Computed values

## short-circuited Pt/BaTiO3/Pt heterostructure (tetragonal P4mm film, all layers (001)-oriented), 9 cation planes thick, ending in BaO, fcc Pt strained to fit the film, abrupt single-domain model, at the interface that the polarization points away from
r²SCAN+rVV10 results
remark: not checked against measurements
areal density of contacts from the film's O to the electrode's Pt: 6.4 per nm²
shortest length of contacts from the film's O to the electrode's Pt: 2.08 Å
mean length of contacts from the film's O to the electrode's Pt: 2.08 Å
areal density of contacts from the film's Ba to the electrode's Pt: 31.8 per nm²
shortest length of contacts from the film's Ba to the electrode's Pt: 2.90 Å
mean length of contacts from the film's Ba to the electrode's Pt: 3.57 Å

## short-circuited Pt/PbTiO3/Pt heterostructure (tetragonal P4mm film, all layers (001)-oriented), 17 cation planes thick, ending in TiO2, fcc Pt strained to fit the film, abrupt single-domain model, with Nb in place of all the outermost cations at its top interface, polarized toward the top interface, at the interface that the polarization points away from
r²SCAN+rVV10 results
remark: not checked against measurements
areal density of contacts from the film's O to the electrode's Pt: 13.3 per nm²
shortest length of contacts from the film's O to the electrode's Pt: 2.06 Å
mean length of contacts from the film's O to the electrode's Pt: 2.06 Å
areal density of contacts from the film's Ti to the electrode's Pt: 26.6 per nm²
shortest length of contacts from the film's Ti to the electrode's Pt: 3.05 Å
mean length of contacts from the film's Ti to the electrode's Pt: 3.05 Å